With PBEsol on r2SCAN geometries, we obtain for Pt_i in amorphous W4N (geometry-optimized from the largest cavities, site average) (remark: the same calculation in r2SCAN missed its lab check; a learned potential made the glass; some hops end in hardly any well; other atoms move most in some hops; the glass settled further at some sites; single hops understate the barrier to diffusion) a barrier of the easiest single hop of 2.21 eV and a solution energy at the easiest hop's saddle (against bulk Pt) of 1.43 eV.
Calculations on the point defect O_P in GaP (C3v-symmetric defect, net charge +1) with PBEsol at r2SCAN's lattice yield a mean distance from O to 3 Ga neighbours (for the defect's O, 64-site cell, one k-point) of 2.027 Å.
With r2SCAN meta-GGA, we obtain for an O atom (of a hydroxyl; neighbours Zn at 2.01 Å (which has 4 O), In at 2.21 Å (6 O), In at 2.22 Å (6 O); H at 0.984 Å; 0.98 Å from the defect) at interstitial H (charge +1; as a hydroxyl; nearest metals Zn at 2.4 Å, Ga at 2.5 Å, In at 2.7 Å, In at 2.7 Å and In at 3.0 Å) in non-crystalline In–Ga–Zn oxide with [In]:[Ga]:[Zn] = 5:1:6 (remark: not checked against measurements; a learned potential made the glass; includes a lasting rearrangement of the glass; without the cell's charged background, about 0.2 eV higher per unit of positive charge; with the core hole its sign may differ) an initial-state O 1s binding-energy shift (relative to its element's mean in the defect-free film) of 1.11 eV and an initial-state O 1s binding-energy shift (relative to the same atom without the defect) of 0.60 eV.
Calculations on atomic H adsorbed on Si-terminated CoSi2(111) precovered with 3.4 (EtCp) per nm² (periodic surface cell of 1.49 square nanometres) with rev-vdW-DF2 (remark: this method missed its lab check on clean surfaces; the layer has a lower arrangement that the search missed; the clean surface's cell may differ in width) yield a change in adsorption energy from the clean surface (positive if weaker) of -0.15 eV.
With collision-limit rate theory on PBE0-D3(BJ)//ωB97X-D3(BJ), we obtain for the gas-phase oxidative addition NbHCp2 + SiH2Cl2 → NbH(SiH2Cl)Cp2Cl (remark: the same calculation in ωB97M-V missed its lab check on rates; no saddle was found, and the real rate may be far lower; needs a change of spin, so may be far slower; may be far slower at low pressure; an atom bridges the metal and another atom in the product) a log10 of an upper bound on the rate constant in cm³ molecule⁻¹ s⁻¹ (100 °C, singlet path, high-pressure limit) of -9.6, a log10 of an upper bound on the rate constant in cm³ molecule⁻¹ s⁻¹ (200 °C, singlet path, high-pressure limit) of -9.5, a log10 of an upper bound on the rate constant in cm³ molecule⁻¹ s⁻¹ (300 °C, singlet path, high-pressure limit) of -9.5 and a log10 of an upper bound on the rate constant in cm³ molecule⁻¹ s⁻¹ (400 °C, singlet path, high-pressure limit) of -9.4.
With LC-ωPBE-D3(BJ)/SMD//B3LYP-D4, we obtain for the cleavage of the Si–Si bond in the Si cluster model SiH2(SiH3)-SiH3 by aqueous OH⁻ (microsolvated by 4 extra waters, 1 mol/L etchant, associative route) (remark: this method missed its lab check) a Gibbs energy of the reactant complex relative to the separated reactants (25 °C) of 27.2 kJ/mol, a Gibbs energy of the first transition state relative to the separated reactants (Si-O forms, 25 °C) of 52.0 kJ/mol, a Gibbs energy of the first intermediate relative to the separated reactants (adduct, 25 °C) of 40.9 kJ/mol, a Gibbs energy of the second transition state relative to the separated reactants (Si-Si breaks, 25 °C) of 69.8 kJ/mol, a Gibbs energy of the second intermediate relative to the separated reactants (with the bond broken and a new group on the center, 25 °C) of 54.0 kJ/mol and a Gibbs energy of the third transition state relative to the separated reactants (H transfer, 25 °C) of 55.3 kJ/mol.
With r2SCAN with HSE06 band edges + a polaron self-interaction correction, we obtain for the point defect Y_Mg in normal spinel MgAl2O4 (remark: less sure for a partly filled d or f shell; the host's gap may be too narrow; this method missed its lab check) a transition level above valence band (+1/0) of 6.86 eV and a transition level below conduction band (+1/0) of 0.32 eV.
Calculations on adsorbed AlH(CH3) on Al-terminated Al3Ti(110) carrying 10.0 pre-adsorbed Cl per nm² (periodic surface cell of 1.4 square nanometres) with rev-vdW-DF2 (remark: this method missed its lab check on clean surfaces; the surface itself rearranges; the layer rearranges into a lower form than its reference; an adsorbed state may be short-lived; may include a further rebuilding of the surface) yield a formation energy (against Al(s) and CH4(g)) of 0.18 eV.
With ωB97M-V/SMD//B3LYP-D4, we obtain for the aqueous cleavage of the Si-Br bond of Si(SiH3)3-Br (a cluster model of silicon after a halogen's etch) by HF (1 further explicit water, etchant at 1 mol/L, associative path) (remark: this method missed its lab check) a gas-phase electronic part of the Gibbs energy barrier at 25 °C of 32.9 kJ/mol, a continuum solvation part of the Gibbs energy barrier at 25 °C of -41.6 kJ/mol, a zero-point part of the Gibbs energy barrier at 25 °C of 1.1 kJ/mol, a thermal enthalpy part of the Gibbs energy barrier at 25 °C of 0.4 kJ/mol and an entropic (-TΔS) part of the Gibbs energy barrier at 25 °C of 42.1 kJ/mol.
Calculations on a Zn atom (bonded to 4 O; 3.78 Å from the defect) at an O vacancy holding two H (charge 0; as two H on metals; the missing O was bonded to 1 In, 1 Ga and 2 Zn; nearest metals Ga at 1.8 Å, Zn at 2.1 Å, In at 2.4 Å, Zn at 2.6 Å and Ga at 3.3 Å) in non-crystalline In–Ga–Zn oxide with [In]:[Ga]:[Zn] = 1:1:4 with r2SCAN meta-GGA (remark: such values missed their lab check; a learned potential made the glass) yield a quadrupole coupling C_Q of ⁶⁷Zn of 15.6 MHz and a field-gradient asymmetry η of 0.74.
Calculations on the B-O pair (interstitial B and interstitial O) in Ru (P63/mmc) (96-atom host supercell) with RPBE on rescaled r2SCAN geometries (remark: not checked against measurements; may not be converged with the cell's size; only an order of magnitude, with no vibrational entropy) yield a log10 of the equilibrium pairing constant (the pairs' concentration over the product of the lone atoms', all per host atom, in dilute solution at 100 °C) of 1.7 and a log10 of the equilibrium pairing constant (the pairs' concentration over the product of the lone atoms', all per host atom, in dilute solution at 400 °C) of 1.4.
Calculations on a single Ga adatom on monolayer WSe2 with r2SCAN+rVV10 (remark: this method missed its lab check on barriers) yield a hopping diffusion barrier in the easiest direction of 0.134 eV.
Calculations on an F atom (in F5W; bonded to W; F-W 1.90 Å; one of 4 alike) of the adsorbed product of the step WF6 → WF5* + F* on pristine InP(110) (adsorption density 0.68 nm⁻²) with r2SCAN on r2SCAN+rVV10 geometries (remark: the product may have lower forms; less sure, as electrons probably drifted into a level that the hole pulls down) yield a Bader charge of F (with the core hole, counting its charge) of -0.01 e and an adsorbate's gain of Bader electrons with the core hole (which overstates the charge transfer) of 0.43.
With r2SCAN+rVV10, we obtain for a shorted metal-ferroelectric-metal structure of Pca2_1 Hf0.5Zr0.5O2(001) with Ni(111) as top and bottom electrodes (8 cation planes thick, ordered alloy, fcc Ni strained to fit the film, abrupt single-domain model, polarization relative to cubic fluorite, at the interface P points away from) (remark: not checked against measurements) an areal density of contacts from the film's O to the electrode's Ni of 17.7 per nm², a shortest length of contacts from the film's O to the electrode's Ni of 1.89 Å, a mean length of contacts from the film's O to the electrode's Ni of 1.97 Å, an areal density of contacts from the film's Zr to the electrode's Ni of 15.1 per nm², a shortest length of contacts from the film's Zr to the electrode's Ni of 2.74 Å and a mean length of contacts from the film's Zr to the electrode's Ni of 3.23 Å.
Calculations on the band of the Si-O stretch of O bonded to Hf and Si (mixed with the Hf-O stretch of O bonded to Hf and Si; one mode per cell) at the reacting site before the step O-HfCl3* + H2 → O-HfHCl2* + HCl (earlier: HfCl4 binds at O-H and loses Cl as HCl) on α-cristobalite SiO2(101) with 4.9 single silanols per nm² (1.6 nm² cell) with HSE06-D3(BJ) (remark: not checked against measurements) yield an infrared intensity (per cell, field normal to the surface) of 330 km/mol.
With HSE06 hybrid DFT, we obtain for the point defect Pt_Zn in ZnO (most stable geometry for each charge state) (remark: the spin is unsure; not checked against measurements) a change in formation energy at a hydrostatic volume change of -1.5% (charge +2, Fermi level at the valence band top) of 177 meV, a change in formation energy at a hydrostatic volume change of +1.5% (charge +2, Fermi level at the valence band top) of -175 meV, a change in formation energy at -2% biaxial strain in the (001) plane (charge +2, Fermi level at the valence band top) of 421 meV, a change in formation energy at +2% biaxial strain in the (001) plane (charge +2, Fermi level at the valence band top) of -435 meV, a change in formation energy at -1% strain under uniaxial stress along [100] in the most favourable orientation (charge +2, Fermi level at the valence band top) of 91 meV and a change in formation energy at +1% strain under uniaxial stress along [100] in the most favourable orientation (charge +2, Fermi level at the valence band top) of -33 meV.
Calculations on the reaction 5 Ti(CH3CH(CH3)O)4(g) + 6 SiH3Cl(g) → Ti5Si3(s) + 20 CH3C(CH3)O(g) + 3 SiH2Cl2(g) + 16 H2(g) with ωB97M-V with measured sublimation enthalpies and rev-vdW-DF2's formation energy of the solid (remark: this method missed its lab check) yield a reaction enthalpy at 298 K of 23.13 eV.
With TASK on r2SCAN geometries, we obtain for Ge-doped GaP (F-43m, 7.7×10²⁰ cm⁻³, 3.12% of P sites substituted) (neutral dopants in a periodic supercell, undoped r2SCAN lattice parameters, without SOC) (remark: not checked against measurements) a shift on doping of the lowest level into which the valence band edge splits of -0.623 eV, a spectral weight of the lowest level into which the valence band edge splits of 13 %, a shift on doping of the second-lowest level into which the valence band edge splits of 0.219 eV and a spectral weight of the second-lowest level into which the valence band edge splits of 85 %.
With transition-state theory on RPBE//r2SCAN+rVV10, we obtain for the reaction Si2H5* + H* → SiH2* + SiH4(g) (elimination from an adsorbed fragment; the group's SiH3 leaves with the other site's H) at two bonded surface atoms (Ge-Si2H5 and Ge-H) on otherwise H-passivated Ge(110) surface (1.36 nm² simulation cell) (remark: not checked against measurements) a log10 of the rate constant of crossing the barrier in s⁻¹ (300 °C) of -3.9, a log10 of the rate constant of crossing the barrier in s⁻¹ (400 °C) of -1.3 and a log10 of the rate constant of crossing the barrier in s⁻¹ (500 °C) of 0.6.
With PBE0-D3(BJ)/SMD//B3LYP-D4, we obtain for Al–As oxidation by Br2(aq) in AlAs modeled as the AlCl2(H2O)-AsH2 cluster (1 M etchant, +3 explicit H2O, multi-step oxidation) (remark: this method missed its lab check; the change with temperature is unreliable; rough, as its top isn't a saddle; the metal has fewer neighbors than in many solids, so may react far more easily than its film; the metal may hold too few waters; ωB97M-V's barriers on metals are below measured ones) a log10 of the Eyring rate per bond in s⁻¹ (80 °C, 1 mol/L of etchant) of 12.2.
With rev-vdW-DF2//r2SCAN+rVV10, we obtain for the reaction SiMe3Cl → SiMe3* + Cl* (dissociative adsorption) on bare (-111) surface of monoclinic HfO2 (1.31 nm² simulation cell) (remark: r2SCAN+rVV10 missed its lab check on barriers; a lower path may exist; the product has a lower form) a reverse barrier of 1.67 eV.
Calculations on the F_O defect in a-In-Ga-O (In/Ga = 2/1) (O site, host d(O–In) = 2.12, 2.15, 2.24, 2.26 Å, E_F = E_CBM, μ = ½E(F2) and ½E(O2)) with r2SCAN meta-GGA (remark: a learned potential made the glass; not checked against measurements; one site in one model; it settled at another place or with other bonds; includes a lasting rearrangement of the glass) yield a formation energy (charge +1) of -1.79 eV.
With HSE06 hybrid DFT, we obtain for a nearest-neighbor Y_Zr–F_O pair in baddeleyite (ZrO2) (charge -1, spin 1/2, on the O site with 3 Zr at a mean 2.09 Å, about C1 symmetry, nucleus: Y with 6 O at 2.16 to 2.34 Å and 1 F at 2.24 Å, part of the defect, 4.24 Å from the atom with the most spin) (remark: hardly checked against measurements for such a metal; the isotropic part lacks core polarization) an isotropic ⁸⁹Y hyperfine coupling a of 0.05 MHz and an axial ⁸⁹Y hyperfine coupling b (A∥ = a + 2b) of 0.02 MHz.
With r2SCAN with HSE06 band edges, we obtain for the point defect B_i in ordered ZnSe0.25S0.75 (P-43m) (alloy with ordered site occupancies, growth conditions best suited to forming the defect, μ_B − μ_B(elemental) = -0.04 eV) (remark: a lower state may be missing; an unsure finite-size correction; not checked against measurements) a formation energy with Fermi level at valence band top (charge +3) of 0.23 eV.